First-principles data

At the DFT-r2SCAN level, CmRuCu (#74) shows a DOS at EF of 0.67 per eV per atom.

According to DFT-r2SCAN, Mg3HfNi4 (P4/mmm) has a DOS at EF of 0.42 per eV per atom.